crystal; case; method; result
INT2 for Ti–O bond cleavage in Ti(OH)3-OTi(OH)3 (TiO2 cluster model) by aqueous HF2⁻; "4 further explicit waters, etchant at 1 mol/L, a path on which the metal first binds the new group; at this point: with the bond whole and a new group other than water on the metal"; B3LYP-D4/C-PCM; Ti(central)–O(leaving) bond length 1.747 Å
first transition state in the aqueous cleavage of the Ti-O bond of TiF3-OSi(OH)3 (a cluster model of a silicate of Ti) by HF with H3O⁺; "3 further explicit waters, etchant at 1 mol/L, its parts already together, a path on which the metal first binds the new group; at this point: Ti-F forms and H transfer"; B3LYP-D4/C-PCM; "Ti(central)–O(leaving) bond length 1.816 Å; unsigned wavenumber of the imaginary mode 93 cm^-1; r(Ti–F, forming) 2.836 Å; angle between the forming bond and the leaving-group bond 75 °"
Ti(OH)F2-OTi(OH)3 in water; initial state, bond at the dash not yet attacked; B3LYP-D4/C-PCM; Ti(central)–O(leaving) bond length 1.766 Å